Simulation summary

formula; space group; system; theory; remark; result
4H-Ag; P63/mmc; (0001) surface, 7.2 Å film; SCC-DFTB (tight binding); -; density of states within about 0.2 eV of the Fermi level 0.370 states/eV per atom
HfTiSi₄ (hafnium titanium silicide); Amm2; (010) slab, 7.2 Å thick film; r2SCAN; -; density of states within about 0.2 eV of the Fermi level 0.664 states/eV per atom
hcp Ni; P6₃/mmc; (0001) slab, 4.0 Å thick film; r2SCAN; doubtful: the cells may be in different spin or electronic states, so their differences needn't come from the stated change; "density of states within about 0.2 eV of the Fermi level 1.211 states/eV per atom; spin polarisation near the Fermi level -75.58 %; largest spin moment on one atom 0.749 μB"
Co-Fe compound CoFe; Cmmm; (100) slab, 7.0 Å thick film; PBEsol; -; "density of states within about 0.2 eV of the Fermi level 1.101 states/eV per atom; spin polarisation near the Fermi level -70.70 %; largest spin moment on one atom 2.904 μB"
Pt₂GeSi; Pmn2₁; (100) slab, 3.6 Å thick film; r2SCAN; -; density of states within about 0.2 eV of the Fermi level 0.533 states/eV per atom
ZrV2CN2; P3m1; (11-20) surface, 7.6 Å film; PBEsol; -; density of states within about 0.2 eV of the Fermi level 0.518 states/eV per atom
W-Mo compound W₂Mo₃; C2/m; -; r2SCAN; -; density of states within about 0.2 eV of the Fermi level 0.497 states/eV per atom
Mo; -; (111)-oriented film, film thickness ~10 Å; PBE; -; density of states within about 0.2 eV of the Fermi level 0.740 states/eV per atom
rock-salt NbC; Fm-3m; (001) surface, 4.5 Å film; PBE; -; density of states within about 0.2 eV of the Fermi level 0.376 states/eV per atom
1T-TiSe₂; -; 2D sheet, 5 ML; r2SCAN+rVV10; -; density of states within about 0.2 eV of the Fermi level 0.237 states/eV per atom
Ta2W3Mo; Cmm2; (010) surface, 6.8 Å film; optB88-vdW; -; density of states within about 0.2 eV of the Fermi level 0.891 states/eV per atom
HfNbN₂ (hafnium niobium nitride); P3̄m1; (112̄0) slab, 7.5 Å thick film; PBE; -; density of states within about 0.2 eV of the Fermi level 0.681 states/eV per atom
Rh2Sn; Pnma; (010) surface, 8.4 Å film; r2SCAN; -; density of states within about 0.2 eV of the Fermi level 0.793 states/eV per atom
Ta-Ti-Ru compound TaTiRu₂; Pmma; (100) slab, 8.8 Å thick film; LDA; -; density of states within about 0.2 eV of the Fermi level 0.620 states/eV per atom
MnP (manganese phosphide); Pnma; (100) slab, 10.3 Å thick film; LDA; -; "density of states within about 0.2 eV of the Fermi level 0.733 states/eV per atom; spin polarisation near the Fermi level -12.80 %; largest spin moment on one atom 2.497 μB"
NiS (nickel sulfide); -; (001)-oriented film, film thickness ~14 Å; r2SCAN; -; density of states within about 0.2 eV of the Fermi level 0.765 states/eV per atom